We ran HSE06 with spin–orbit coupling on electron carriers in PbCN2 [Pnma, orthorhombic] and found that its maximum power factor divided by relaxation time at 300 K is 6.9 ×10¹⁰ W/(m K² s), its maximum power factor divided by relaxation time at 600 K is 17 ×10¹⁰ W/(m K² s) and its maximum power factor divided by relaxation time at 900 K is 27 ×10¹⁰ W/(m K² s).

We ran HSE06 with spin–orbit coupling on holes in Ta2O5 [C2/m] and found that its maximum power factor divided by relaxation time at 300 K is 11 ×10¹⁰ W/(m K² s), its maximum power factor divided by relaxation time at 600 K is 30 ×10¹⁰ W/(m K² s) and its maximum power factor divided by relaxation time at 900 K is 46 ×10¹⁰ W/(m K² s).

When p-type conduction in chalcopyrite AgAlTe2 is calculated with HSE06 with spin–orbit coupling, the maximum power factor divided by relaxation time at 300 K is 6.3 ×10¹⁰ W/(m K² s), the maximum power factor divided by relaxation time at 600 K is 21 ×10¹⁰ W/(m K² s) and the maximum power factor divided by relaxation time at 900 K is 35 ×10¹⁰ W/(m K² s).

We ran r2SCAN with spin–orbit coupling on electron carriers in Cu2CdSiTe2S2 [Fmm2, orthorhombic] (remark: The undoped crystal's own electrons and holes change the coefficient by 10 μV/K or more up to 10¹⁹ per cm³ at 900 K, and the second set's often at heavier doping and lower temperature too. Those values hang on the gap, and on giving electrons and holes the same relaxation time. r2SCAN usually makes a gap too narrow. HSE06 gives these bands a gap of 1.14 eV) and found that its maximum power factor divided by relaxation time at 300 K is 3.9 ×10¹⁰ W/(m K² s), its maximum power factor divided by relaxation time at 600 K is 11 ×10¹⁰ W/(m K² s) and its maximum power factor divided by relaxation time at 900 K is 22 ×10¹⁰ W/(m K² s).

We ran r2SCAN with spin–orbit coupling on electron carriers in AgScP2S6 [P-31c, trigonal] and found that its maximum power factor divided by relaxation time at 300 K is 19 ×10¹⁰ W/(m K² s), its maximum power factor divided by relaxation time at 600 K is 25 ×10¹⁰ W/(m K² s) and its maximum power factor divided by relaxation time at 900 K is 27 ×10¹⁰ W/(m K² s).

We ran HSE06 with spin–orbit coupling on p-type conduction in Ru2HfSi [Fm-3m, cubic] and found that its maximum S²σ/τ at 300 K for abs(S) ≥ 100 μV/K is 4.2 ×10¹⁰ W/(m K² s).

When electrons in Y3CuGeSe7 [P63] is calculated with HSE06 with spin–orbit coupling, the maximum S²σ/τ at 300 K for abs(S) ≥ 100 μV/K is 6.1 ×10¹⁰ W/(m K² s).

When p-type conduction in MgGaAlSe4 [I-4, tetragonal] is calculated with r2SCAN with spin–orbit coupling, the maximum power factor divided by relaxation time at 300 K is 17 ×10¹⁰ W/(m K² s), the maximum power factor divided by relaxation time at 600 K is 35 ×10¹⁰ W/(m K² s) and the maximum power factor divided by relaxation time at 900 K is 43 ×10¹⁰ W/(m K² s).